When the reaction AlH(N(CH3)2)2* → Al(N(CH3)2)2* + H* on Al/Ni-terminated NiAl(110) is calculated with harmonic transition-state theory on rev-vdW-DF2 (remark: this method missed its lab check on barriers), the log10 k_fwd (s⁻¹) at 200 °C is 12.7, the log10 k_fwd (s⁻¹) at 300 °C is 13.1, the log10 k_fwd (s⁻¹) at 400 °C is 13.1, the common logarithm of the rate constant of the back reaction in s⁻¹ per site, at 300 °C and unit coverages is 12.4 and the log10 of the reactive uptake coefficient per gas-surface collision at T = 300 °C is 0.0.

When the elementary step Mo(NH)Cl3* → Mo(NH)Cl2* + Cl* on β-Mo2N(001) (Mo/N termination) is calculated with harmonic transition-state theory on r2SCAN+rVV10//rev-vdW-DF2 (remark: the same calculation in rev-vdW-DF2 missed its lab check on barriers; the program warned about an electronic state), the log10 k_fwd (s⁻¹) at 200 °C is 8.2, the log10 k_fwd (s⁻¹) at 300 °C is 9.1, the log10 k_fwd (s⁻¹) at 400 °C is 9.7 and the common logarithm of the rate constant of the back reaction in s⁻¹ per site, at 300 °C and unit coverages is 9.2.

We ran harmonic transition-state theory on optB88-vdW//rev-vdW-DF2 on the reaction Rh(CH2CHCHCH2)* → Rh(CH2CHCHCH)* + H* on Rh(111) (remark: the same calculation in rev-vdW-DF2 missed its lab check on barriers) and found that its log10 k_fwd (s⁻¹) at 200 °C is 7.9, its log10 k_fwd (s⁻¹) at 300 °C is 8.7, its log10 k_fwd (s⁻¹) at 400 °C is 9.3 and its common logarithm of the rate constant of the back reaction in s⁻¹ per site, at 300 °C and unit coverages is 7.3.

When MoO2Cl2* + B* → MoO2Cl* + BCl* over Mo(110) at an B precoverage of 23.2 per nm² (slab cell with a surface area of 1.12 nm²) is calculated with harmonic transition-state theory on optB88-vdW//rev-vdW-DF2 (remark: the same calculation in rev-vdW-DF2 missed its lab check on clean surfaces' barriers; the barrier may be far too high, as the path may not begin at the reactant's lowest pose; may be too fast, as any rise to the separated fragments isn't counted), the log10 of the forward reaction rate per site in s⁻¹ at unit coverages and 200 °C is -10.7, the log10 of the forward reaction rate per site in s⁻¹ at unit coverages and 300 °C is -6.4 and the log10 of the forward reaction rate per site in s⁻¹ at unit coverages and 400 °C is -3.4.

We ran harmonic transition-state theory on r2SCAN+rVV10//rev-vdW-DF2 on the reaction CH3NCH* → CH3N* + CH* on W(110) (remark: the same calculation in rev-vdW-DF2 missed its lab check on barriers) and found that its log10 k_fwd (s⁻¹) at 200 °C is 6.2, its log10 k_fwd (s⁻¹) at 300 °C is 7.4, its log10 k_fwd (s⁻¹) at 400 °C is 8.2 and its common logarithm of the rate constant of the back reaction in s⁻¹ per site, at 300 °C and unit coverages is -5.4.

We ran harmonic transition-state theory on optB88-vdW//rev-vdW-DF2 on H transfer to the surface, AlH3(N(CH3)3)* → AlH2(N(CH3)3)* + H*, on Ir(111) (remark: the same calculation in rev-vdW-DF2 missed its lab check on barriers; it probably has a faster way to split) and found that its log10 k_fwd (s⁻¹) at 200 °C is 12.2, its log10 k_fwd (s⁻¹) at 300 °C is 12.4, its log10 k_fwd (s⁻¹) at 400 °C is 12.5, its common logarithm of the rate constant of the back reaction in s⁻¹ per site, at 300 °C and unit coverages is 11.3 and its log10 of the reactive uptake coefficient per gas-surface collision at T = 300 °C is 0.0.

When the reaction CO* → C* + O* on Si-terminated C49-TiSi2(021) (axes a < c < b) is calculated with harmonic transition-state theory on rev-vdW-DF2 (remark: this method missed its lab check on barriers), the log10 k_fwd (s⁻¹) at 200 °C is 3.6, the log10 k_fwd (s⁻¹) at 300 °C is 5.1, the log10 k_fwd (s⁻¹) at 400 °C is 6.1, the common logarithm of the rate constant of the back reaction in s⁻¹ per site, at 300 °C and unit coverages is -8.9 and the log10 of the reactive uptake coefficient per gas-surface collision at T = 300 °C is -1.3.

When Br atom transfer from adsorbed TiBr4 to the Al-terminated Al3Ti(110) surface, leaving TiBr3* is calculated with harmonic transition-state theory on RPBE//rev-vdW-DF2 (remark: the program warned about an electronic state; no saddle was found on the path), the log10 k_fwd (s⁻¹) at 200 °C is 11.6, the log10 k_fwd (s⁻¹) at 300 °C is 12.1, the log10 k_fwd (s⁻¹) at 400 °C is 12.4 and the common logarithm of the rate constant of the back reaction in s⁻¹ per site, at 300 °C and unit coverages is 11.3.